Computed values

Crystal & Symmetry & Functional & Result & measured \\
\hline
potassium hafnium arsenide K₂HfAs₂ & Ibam & r²SCAN+rVV10 & mass per unit volume 4.09 g/cm3; decomposition energy ΔEd (compound minus competing phases) 24 meV/atom; cohesive energy of the solid 3.75 eV per atom & - \\
thallium(I) fluoride & P6₃/m & r²SCAN+rVV10 & mass per unit volume 7.90 g/cm3; cohesive energy of the solid 3.44 eV per atom & TlF (Pbcm): density = 8.23 g/cm³ (277 K), cohesive energy = 582 kJ/mol, or 3.02 eV per atom (heats of formation) \\
rubidium chromium oxide Rb₂CrO₃ & Pbcn & r²SCAN+U & mass per unit volume 4.40 g/cm3; decomposition energy ΔEd (compound minus competing phases) 12 meV/atom & - \\
sodium platinum selenide NaPt₂Se₃ & R3̄m & r²SCAN+rVV10 & mass per unit volume 8.01 g/cm3; decomposition energy ΔEd (compound minus competing phases) 11 meV/atom; cohesive energy of the solid 4.21 eV per atom & - \\
Sr2GeN2 & Cmce & r²SCAN & mass per unit volume 4.87 g/cm3; decomposition energy ΔEd (compound minus competing phases) 7 meV/atom; cohesive energy of the solid 4.22 eV per atom; total DOS at the Fermi energy 0.05 per eV per atom & - \\
Cs7Ni2F11 & I4/mmm & PBEsol & mass per unit volume 5.13 g/cm3 & - \\
CsAgF5 & P4/mmm & r²SCAN & mass per unit volume 3.94 g/cm3; decomposition energy ΔEd (compound minus competing phases) 7 meV/atom; cohesive energy of the solid 2.83 eV per atom & - \\
Sr3Cu2O4I2 & I4/mmm & r²SCAN+rVV10 & mass per unit volume 5.57 g/cm3; decomposition energy ΔEd (compound minus competing phases) 1 meV/atom; cohesive energy of the solid 4.58 eV per atom & - \\